Simulation summary

baddeleyite-type hafnium oxide, Sn dopant on a Hf site complexed with a Ti dopant on a Hf site, charge -1, spin 1/2, about C1 symmetry, nucleus: O with 1 Ti at 2.02 Å and 2 Hf at 2.03 to 2.09 Å, 2.02 Å from the atom with the most spin | PBEsol on HSE06 geometries | isotropic ¹⁷O hyperfine coupling a: 4.28 MHz | axial ¹⁷O hyperfine coupling b (A∥ = a + 2b): -1.91 MHz | quadrupole coupling eQVzz/h of ¹⁷O: -1.10 MHz | net spin on the atom (in its Voronoi cell): 0.009 electrons
monoclinic zirconia [P2_1/c, #14], Ti dopant on a Zr site complexed with the O self-interstitial, charge +1, spin 1/2, about C1 symmetry, nucleus: O with 1 O at 1.35 Å and 3 Zr at 2.20 to 2.78 Å, part of the defect and with the most spin | r2SCAN on HSE06 geometries (remark: in a test radical the isotropic part was over 25% off the all-electron value) | isotropic ¹⁷O hyperfine coupling a: -69.2 MHz | axial ¹⁷O hyperfine coupling b (A∥ = a + 2b): -92.6 MHz